Computed values

Compound  Space group  System  Theory  Remark  Result
BeCd4Se3Te2  Imm2  at 2 gigapascals  HSE06  -  longest distance from Te to its first shell of neighbours 2.772 Å; change in volume -3.667 %
Ba4ZnCd  Cmmm  -  rev-vdW-DF2  -  formation energy -0.2 eV/atom
Mg4PdAg  P4/mmm  -  LDA  -  formation energy -0.4 eV/atom
half-Heusler LuNiSb  -  -  r2SCAN  without LO-TO splitting  highest zone-center phonon frequency 190 cm-1
CaMnF6  R-3  -3% uniaxial strain along [0001]  PBEsol  -  net magnetic moment 0.4 μB/atom
RbInGeBr6  P312  -  LDA  -  mean electronic relative permittivity 3.658; long-wavelength refractive index (mean over directions) 1.913
IrAl5  Pmmm  -  HSE06  -  lowest optical phonon at the zone centre (negative if imaginary) 107.6 cm⁻¹
RuIrNiAl3  P3m1  -  HSE12s  -  density of states within about 0.2 eV of the Fermi level 0.334 states/eV per atom
SrSnHgO2Br2  Cm  -  MACE-MPA-0 (machine-learned potential)  -  lowest optical phonon at the zone centre (negative if imaginary) 48.82 cm⁻¹
ReIn  P6/mmm  -  LAK  -  density of states within about 0.2 eV of the Fermi level 0.332 states/eV per atom
La2InSn3Al4  Amm2  same cell size and shape as La2InGa3Al4  r2SCAN  -  density of states within about 0.2 eV of the Fermi level 0.421 states/eV per atom
GeSnS2Te2  P3m1  -  rVV10  -  lowest optical phonon at the zone centre (negative if imaginary) 20.54 cm⁻¹
MoPtNi2  I-4m2  -  LDA  -  density of states within about 0.2 eV of the Fermi level 0.796 states/eV per atom; mean Fermi velocity 3.015 10⁵ m/s
Ga4SiGe3O14  R-3m  -  r2SCAN  -  volume 9 Å³/atom
Mg2Pb2SSe3  P3m1  -  PBEsol  -  volume 31 Å³/atom
WPt3  I4/mmm  -  PBEsol  -  formation energy -0.3 eV/atom
2H-copper gallium oxide  P6_3/mmc  -  HSE06  doubtful: it includes the strain energy of another functional's geometry  formation energy -1.4 eV/atom
ZrHfNiSi3  Amm2  -  WC  doubtful: it includes the strain energy of another functional's geometry  formation energy -0.6 eV/atom
Sr4GeTeI2  P2/m  uniaxial strain ε = -3% along [100]  HISS  -  theoretical smallest direct gap 0.812 eV; energy relative to the unstrained cell 4.407 meV/atom; uniaxial stress, positive in tension -1.200 GPa
Sc2Pd3Pt  R-3m  -  SevenNet-l3i5 (machine-learned potential)  without LO-TO splitting  highest zone-center phonon frequency 310 cm-1
GaAl2N2P  P3m1  uniaxial strain ε = -2.25% along [11-20]  r2SCAN  doubtful  Drude plasma energy (mean over directions) 1.805 eV; resistivity times mean free path, ρλ (mean over directions) 89.03 10⁻¹⁶ Ω m²
HfZrHgIn  I4/mmm  at 15 gigapascals  PBEsol  -  lowest optical phonon at the zone centre (negative if imaginary) 96.28 cm⁻¹
AgNS3  R3m  -  PET-OMat-S (machine-learned potential)  -  highest zone-centre vibration of the computed cell 805.2 cm⁻¹
Cu3In  Pm-3m  -  LDA  without LO-TO splitting  highest zone-center phonon frequency 222 cm-1